crystal & symmetry & case & method & remark & surface energy [J/m²] & measured \\
\hline
Pt₃Co₂Fe(110) & P4/mmm, no. 123 & 3.8 Å film & DFT-PBEsol & - & 2.48 & - \\
AlYN₂(112̄0) & R3̄m, no. 166 & 9.6 Å film & PET-MAD-S 1.6+D3(BJ) (machine-learned potential) & - & 2.08 & - \\
scheelite-type PbWO4 & I41/a & (001) surface, 9.2 Å film & DFT-PBEsol & doubtful: it includes the strain energy of another functional's geometry & 0.39 & - \\
β-gallia(100) & - & 17.9 Å film & DFT-PBE & doubtful: it includes the strain energy of another functional's geometry & 0.43 & - \\
CoAg & R-3m & (10-10) surface, 5.4 Å film & DFT-PBEsol & - & 1.40 & - \\
stannous sulfide (SnS) & Pnma, no. 62 & (010) surface plane, 6.0 Å film & MS2 & doubtful: it includes the strain energy of another functional's geometry & 0.47 & - \\
NaCl-type tin monotelluride(110) & - & 4.5 Å film & DFT (LDA) & doubtful: it includes the strain energy of another functional's geometry & 0.31 & - \\
TiHfSi₂(010) & P2₁/m, no. 11 & 5.5 Å film & DFT-PBEsol & - & 2.09 & - \\
PtCoO2 & R-3m & (11-20) surface, 8.4 Å film & DFT-PBEsol & - & 1.91 & - \\
TiNiGe & Pnma & (100) surface, 6.1 Å film & PET-OMat-S (machine-learned potential) & - & 1.92 & - \\
wurtzite gallium monoarsenide(101̄0) & P6₃mc, no. 186 & 3.4 Å film & DFT-PBEsol & - & 0.53 & GaAs (zinc-blende, F-43m): surface energy 0.86 J/m² ((110) face) \\
PtNi2 & I4/mmm & (100) surface, 6.6 Å film & DFT (LDA) & doubtful: the cell's symmetry or starting geometry may have kept it from a lower structure & 2.66 & - \\
δ-titanium(II) hydride(110) & Fm3̄m, no. 225 & 10.8 Å film & MACE-MPA-0 (machine-learned potential) & - & 1.76 & - \\
ZnMgO₂(112̄0) & P3m1, no. 156 & 8.2 Å film & rigid-ion Morse (force field) & - & 1.27 & - \\
InSc₂Y₂N₅(100) & C2/m, no. 12 & 18.8 Å film & PET-OMat-S+D3(BJ) (machine-learned potential) & - & 2.99 & - \\
GaInN₂(112̄0) & P3m1, no. 156 & 6.7 Å film & vdW-DF2 & doubtful: it includes the strain energy of another functional's geometry & 1.22 & - \\
LaLuN2 & P4/mmm & (110) surface, 12.4 Å film & MACE-MPA-0 (machine-learned potential) & - & 0.48 & - \\
rock-salt InN & Fm-3m & (001) surface, 11.8 Å film & PBE+SOC & doubtful: it includes the strain energy of another functional's geometry & 0.78 & - \\
SrBaF₂I₂(010) & P2₁/m, no. 11 & 4.6 Å film & DFT-PBE & doubtful: it includes the strain energy of another functional's geometry & 0.25 & - \\
MoTiSi₂(100) & Pmn2₁, no. 31 & 7.9 Å film & DFT-PBEsol & - & 2.20 & - \\
Al5As4Sb & R3m & (11-20) surface, 6.1 Å film & revPBE+D3(BJ) & doubtful: it includes the strain energy of another functional's geometry & 1.05 & - \\
Ru₂TiTa(110) & P4/mmm, no. 123 & 4.3 Å film & PET-OMat-S (machine-learned potential) & - & 2.20 & - \\
Mo & Im-3m & (111) surface, 7.3 Å film & DFT-r2SCAN & doubtful: it includes the strain energy of another functional's geometry & 3.30 & Mo (Im-3m): mean surface energy 1.96 J/m² (at melting point) \\
LuRu2Si2 & I4/mmm & (100) surface, 8.3 Å film & DFT-r2SCAN & - & 2.42 & - \\